{"formula": "(100) HfF₄ with one additional HfF₄ unit", "case": "added Hf atom (originally bonded to 6 F) carrying 2 Me2amd (the surface has 2 F fewer; Me2amd = N,N'-dimethylacetamidinate), 1.52 nm² slab cell", "xc": "r2SCAN+rVV10", "atomic charge of Hf from Bader analysis [e]": 2.73, "total Bader charge of the ligands [e]": -1.01, "outward relaxation of the Hf atom [angstrom]": 0.35, "shortest bond distance from the Hf atom to the surface [angstrom]": 2.09, "remaining back-bond count of the Hf atom to the surface": 3}
{"formula": "zincblende ZnS", "case": "Hf at the Zn position (Hf_Zn)", "xc": "DFT (r2SCAN)", "Bader charge of the Hf atom in charge state +2 [e]": 2.20, "Bader charge of the Hf atom in charge state +1 [e]": 1.89, "Bader charge of the Hf atom in charge state 0 [e]": 1.57}